When YPd2Al [R-3m, No. 166] is calculated with r²SCAN, the ε_2^inter(0.5 eV) is 50, the ε_2^inter(0.75 eV) is 20, the ε_2^inter(1 eV) is 10, the ε_2^inter(1.25 eV) is 7.6, the ε_2^inter(1.5 eV) is 8.4 and the ε_2^inter(2 eV) is 9.4.
We ran r²SCAN on Pd8Zn2Se [Immm, No. 71] and found that its ε_2^inter(0.5 eV) is 63, its ε_2^inter(0.75 eV) is 43, its ε_2^inter(1 eV) is 38, its ε_2^inter(1.25 eV) is 30, its ε_2^inter(1.5 eV) is 28 and its ε_2^inter(2 eV) is 22.
We ran r²SCAN on Ta2Nb2Mn [I4/mmm] and found that its ε_2^inter(3 eV) is 21 and its ε_2^inter(5 eV) is 17.
When LaRhAu [P2_1/c, No. 14] is calculated with r²SCAN, the ε_2^inter(0.5 eV) is 47, the ε_2^inter(0.75 eV) is 29, the ε_2^inter(1 eV) is 28, the ε_2^inter(1.25 eV) is 26, the ε_2^inter(1.5 eV) is 24 and the ε_2^inter(2 eV) is 22.
We ran r²SCAN on YAu11Ga [C2/m, No. 12] and found that its ε_2^inter(0.5 eV) is 117, its ε_2^inter(0.75 eV) is 59, its ε_2^inter(1 eV) is 42, its ε_2^inter(1.25 eV) is 31, its ε_2^inter(1.5 eV) is 22 and its ε_2^inter(2 eV) is 13.
We ran r²SCAN on Sr2PdCu2 [C2/c] and found that its ε_2^inter(0.5 eV) is 68, its ε_2^inter(0.75 eV) is 41, its ε_2^inter(1 eV) is 24, its ε_2^inter(1.25 eV) is 17, its ε_2^inter(1.5 eV) is 14 and its ε_2^inter(2 eV) is 9.8.
When Mg5Pt [Pmma] is calculated with r²SCAN, the ε_2^inter(0.5 eV) is 103, the ε_2^inter(0.75 eV) is 78, the ε_2^inter(1 eV) is 54, the ε_2^inter(1.25 eV) is 32, the ε_2^inter(1.5 eV) is 21 and the ε_2^inter(2 eV) is 8.7.
We ran r²SCAN on La3Ni6Zn2 [Im-3m, No. 229] and found that its ε_2^inter(3 eV) is 14 and its ε_2^inter(5 eV) is 8.1.
We ran r²SCAN on Nb2AlB6 [P6/mmm, No. 191] and found that its ε_2^inter(0.5 eV) is 57, its ε_2^inter(0.75 eV) is 51, its ε_2^inter(1 eV) is 26, its ε_2^inter(1.25 eV) is 21, its ε_2^inter(1.5 eV) is 24 and its ε_2^inter(2 eV) is 23.
When Mg7Sn [I4/mmm] is calculated with r²SCAN, the ε_2^inter(3 eV) is 5.9 and the ε_2^inter(5 eV) is 1.1.
When CaNiRhGe2 [I-4m2] is calculated with r²SCAN, the ε_2^inter(3 eV) is 12 and the ε_2^inter(5 eV) is 5.6.
We ran r²SCAN on MoNi2Pt [Pnma] and found that its ε_2^inter(0.5 eV) is 47, its ε_2^inter(0.75 eV) is 48, its ε_2^inter(1 eV) is 57, its ε_2^inter(1.25 eV) is 43, its ε_2^inter(1.5 eV) is 44 and its ε_2^inter(2 eV) is 47.
When Ba2YPtO6 [Fm-3m, No. 225] is calculated with r²SCAN, the ε_2^inter(3 eV) is 0.03 and the ε_2^inter(5 eV) is 4.2.
When CaY4Pd15 [P4/mmm, No. 123] is calculated with r²SCAN, the ε_2^inter(0.5 eV) is 16, the ε_2^inter(0.75 eV) is 3.6, the ε_2^inter(1 eV) is 4.7, the ε_2^inter(1.25 eV) is 14, the ε_2^inter(1.5 eV) is 13 and the ε_2^inter(2 eV) is 13.
When CuAg8Ga2 [C2/m, No. 12] is calculated with r²SCAN, the ε_2^inter(3 eV) is 5.9 and the ε_2^inter(5 eV) is 3.7.
When Sr2Ni4GeAs3 [P-4m2] is calculated with r²SCAN, the ε_2^inter(3 eV) is 5.9 and the ε_2^inter(5 eV) is 8.0.